Computed values

Formula; Space group; Case; Theory; Remark; Marcus capture barrier (hole capture at charge -2) [eV]
monoclinic HfO2; P21/c; hafnium vacancy, net spin 1 μB at charge -1 and 0 μB at charge -2, in a metastable form at charge -1; HISS; "one charge is never the lowest (negative U); the host also self-traps holes; such barriers missed their lab check, and real ones can be far lower"; 0.12